| formula | system | theory | remark | a_iso(¹¹⁵In) [MHz] | principal hyperfine parameter A_ii of ¹¹⁵In (smallest in magnitude) [MHz] | principal value of A(¹¹⁵In) with the second-largest magnitude [MHz] | largest-magnitude principal value of the ¹¹⁵In hyperfine tensor [MHz] |
|---|---|---|---|---|---|---|---|
| amorphous InGaZnO4 | In atom (neighbours O at 2.10, 2.17, 2.19, 2.21, 2.25 and 2.34 Å; nearest metal Ga at 2.97 Å; 4.35 Å from the defect) at an O vacancy (charge +1; the missing O was bonded to 1 Ga and 2 Zn; nearest metals Ga at 1.7 Å, Zn at 2.1 Å, Zn at 2.4 Å, Ga at 3.2 Å and Ga at 3.4 Å) | DFT-r2SCAN | not checked against measurements; a learned potential made the glass; it may ionize in a larger cell; this method's Ga and In couplings were 30 to 70% too small in two measured radicals; the isotropic part lacks core polarization; this form is never the stable one in HSE06 | 67.8 | 67.1 | 67.3 | 68.8 |